{"formula": "beta-Ga2O3", "sg": "C2/m", "case": "Ta_Ga center, 4i Wyckoff site, 6 O neighbours, mean distance 2.00 Å", "xc": "DFT-r2SCAN", "distance from the Ta atom to its nearest neighbour, O (charge +2) [Å]": 1.93, "displacement of the Ta atom from the lattice site (charge +2) [Å]": 0.07, "distance from the Ta atom to its nearest neighbour, O (charge +1) [Å]": 1.96, "displacement of the Ta atom from the lattice site (charge +1) [Å]": 0.05}
{"formula": "tetragonal BaTiO3", "case": "Ta_i center", "xc": "DFT-HSE06", "remark": "the perfect host is probably unstable at 0 K; the guest may have taken a host atom's site; this charge state isn't settled", "distance from the Ta atom to its nearest neighbour, O (charge +5) [Å]": 1.86, "distance from the Ta atom to its nearest neighbour, O (charge +4) [Å]": 1.88}
{"formula": "bixbyite Dy2O3", "case": "Ta_i center", "xc": "DFT-r2SCAN", "distance from the Ta atom to its nearest neighbour, O (charge -1) [Å]": 2.31}
{"formula": "rutile TiO2", "case": "Ta_i center", "xc": "DFT-HSE06", "remark": "the guest may have taken a host atom's site; this charge state isn't settled", "distance from the Ta atom to its nearest neighbour, O (charge +5) [Å]": 1.87, "distance from the Ta atom to its nearest neighbour, O (charge +4) [Å]": 1.87, "distance from the Ta atom to its nearest neighbour, O (charge +3) [Å]": 1.88}
{"formula": "ZnInGaO4", "sg": "R3m", "case": "Ta on Ga's site", "xc": "DFT-HSE06", "distance from the Ta atom to its nearest neighbour, O (charge +2) [Å]": 1.88, "displacement of the Ta atom from the lattice site (charge +2) [Å]": 0.01}
{"formula": "rhombohedral YOF", "sg": "R-3m", "case": "Ta_i center", "xc": "DFT-r2SCAN", "distance from the Ta atom to its nearest neighbour, O (charge +5) [Å]": 1.99, "distance from the Ta atom to its nearest neighbour, O (charge +3) [Å]": 2.20, "distance from the Ta atom to its nearest neighbour, O (charge +2) [Å]": 2.24, "distance from the Ta atom to its nearest neighbour, O (charge +1) [Å]": 2.27}
{"formula": "cubic SrTiO3", "sg": "Pm-3m", "case": "interstitial Ta", "xc": "DD-RSH-CAM", "remark": "this charge state isn't settled", "distance from the Ta atom to its nearest neighbour, O (charge +5) [Å]": 1.81, "distance from the Ta atom to its nearest neighbour, O (charge +4) [Å]": 1.83, "distance from the Ta atom to its nearest neighbour, O (charge +3) [Å]": 1.93, "distance from the Ta atom to its nearest neighbour, O (charge +1) [Å]": 2.02}